Computed values

LiMnCu2F7 (space group P-1) by PBE+U => magnetization M 0.00 μB per atom
Cr4Bi2O11 (space group No. 12) by PBE+U => magnetization M 0.47 μB per atom
Al4ZnNiMn2 (space group No. 47) by DFT (PBE) => magnetization M 0.56 μB per atom
CdAuNd (space group No. 194) by DFT (PBEsol) => magnetization M 1.20 μB per atom
VMnSr3O6 (space group No. 167) by r2SCAN meta-GGA => magnetization M 0.36 μB per atom
CrKRbO3 (space group No. 64) by PBE+U => magnetization M 0.00 μB per atom
tetragonal La2CoO4 (space group I4/mmm) by DFT (PBE) => magnetization M 0.25 μB per atom
MnSTe (space group No. 187) by LDA (VWN) => magnetization M 0.38 μB per atom